Simulation summary

NiZrSi (space group #62) by r2SCAN+SOC (remark: The undoped crystal's own electrons and holes change the coefficient by 10 μV/K or more up to 10²¹ per cm³ at 300 K, up to 10²¹ at 600 K and up to 10²¹ at 900 K, and the second set's often at heavier doping and lower temperature too. Those values, of which some even have their sign reversed, hang on the overlap, and on giving electrons and holes the same relaxation time. HSE06 gives these bands no gap) -> undoped conductivity σ along lattice vector c divided by scattering time τ at 300 K 28 ×10¹⁸ per Ω m s, undoped conductivity σ along lattice vector c divided by scattering time τ at 600 K 35 ×10¹⁸ per Ω m s, undoped conductivity σ along lattice vector c divided by scattering time τ at 900 K 46 ×10¹⁸ per Ω m s
strontium zirconium selenide (space group #62), hole carriers by r2SCAN+SOC (remark: The undoped crystal's own electrons and holes change the coefficient by 10 μV/K or more up to 10¹⁸ per cm³ at 600 K and up to 10¹⁹ at 900 K, and the second set's often at heavier doping and lower temperature too. Those values hang on the gap, and on giving electrons and holes the same relaxation time. r2SCAN usually makes a gap too narrow. HSE06 gives these bands a gap of 0.69 eV) -> thermoelectric power at 300 K and a carrier density of 1e+18 cm⁻³ 397 μV/K, thermoelectric power at 300 K and a carrier density of 1e+19 cm⁻³ 208 μV/K, thermoelectric power at 300 K and a carrier density of 1e+20 cm⁻³ 72 μV/K, thermoelectric power at 300 K and a carrier density of 1e+21 cm⁻³ 26 μV/K
Pd2CoTe2 (space group #72) by r2SCAN meta-GGA -> formation energy -0.2 eV atom⁻¹
Cu13Ge3WS16 (space group P-43n), at 300 K by r2SCAN meta-GGA -> phonon frequency at which cumulative κ_lat reaches 50% of the total 36 1/cm, phonon frequency at which cumulative κ_lat reaches 90% of the total 54 1/cm